Simulation summary

CeRuRh2B (space group P4/mmm); r2SCAN; energy of formation -0.7 eV/atom
Rb2NaCrS4 (space group Fddd); r2SCAN; energy of formation -1.1 eV/atom
VRbO3 (space group Pbcm, No. 57); r2SCAN; energy of formation -2.5 eV/atom
Zr3Te4S (space group R-3m, No. 166); r2SCAN+rVV10; energy of formation -1.2 eV/atom
Ni3ScCaSi4 (space group Cmcm, No. 63); r2SCAN; energy of formation -0.7 eV/atom
ZnSO4 (space group I-4); r2SCAN; energy of formation -1.6 eV/atom; vs measured: ZnSO4 (zinkosite, Pnma): formation enthalpy -982.82 kJ/mol (298.15 K)
KIBr2 (space group Pnma, No. 62); r2SCAN+rVV10; energy of formation -1.1 eV/atom
Be13Sb (space group Fm-3c, No. 226); r2SCAN+rVV10; energy of formation 0.2 eV/atom